amorphous AlHfTaOx (Al:Hf:Ta = 54:41:5) by r2SCAN+rVV10 (remark: a learned potential made the glass; this method failed its lab check; its conductivities tend to be low) => vibrational thermal conductivity at 100 K in the Allen–Feldman model 0.378 W m⁻¹ K⁻¹, vibrational thermal conductivity at 150 K in the Allen–Feldman model 0.562 W m⁻¹ K⁻¹, vibrational thermal conductivity at 200 K in the Allen–Feldman model 0.710 W m⁻¹ K⁻¹, vibrational thermal conductivity at 250 K in the Allen–Feldman model 0.823 W m⁻¹ K⁻¹, vibrational thermal conductivity at 400 K in the Allen–Feldman model 1.02 W m⁻¹ K⁻¹, vibrational thermal conductivity at 500 K in the Allen–Feldman model 1.08 W m⁻¹ K⁻¹
amorphous SiSrOx (Si:Sr = 61:39) by r2SCAN+rVV10 (remark: a learned potential made the glass) => harmonic specific heat at 500 K 0.701 J g⁻¹ K⁻¹, harmonic specific heat at 600 K 0.737 J g⁻¹ K⁻¹
amorphous Si-Mg-B-O-N (cation ratio Si:Mg:B = 69:23:8, N/(N+O) = 0.05) by r2SCAN+rVV10 (remark: a learned potential made the glass) => harmonic specific heat at 100 K 0.272 J g⁻¹ K⁻¹, harmonic specific heat at 150 K 0.433 J g⁻¹ K⁻¹, harmonic specific heat at 200 K 0.568 J g⁻¹ K⁻¹, harmonic specific heat at 250 K 0.681 J g⁻¹ K⁻¹, harmonic specific heat at 300 K 0.774 J g⁻¹ K⁻¹, harmonic specific heat at 400 K 0.914 J g⁻¹ K⁻¹
amorphous NbSiGeOx (Nb:Si:Ge = 39:37:24) by r2SCAN with HSE06's shift (remark: a learned potential made the glass) => computed Tauc gap 4.656 eV, refractive index at 633 nm 1.735